Q: What does rev-vdW-DF2 give for benzotriazole adsorbed on bare cubic TaN(100), distorted (coverage 0.65 per nm², intact) (remark: the thin slab distorts; the surface is metastable, as it has a lower form)?
A: The shortest N-Ta bond length between adsorbate and surface is 2.13 Å.